Simulation summary

tetragonal Ti2Cu3Ga (P4/mmm, #123), in the unit cell of Ti2Ru3Ga | PBEsol | magnetic moment per atom 0.12 Bohr magnetons per atom
triclinic Mn3HgTe4 (P1, #1), [010] axis strained by +3%, remaining dimensions unchanged | r2SCAN | magnetic moment per atom 0.00 Bohr magnetons per atom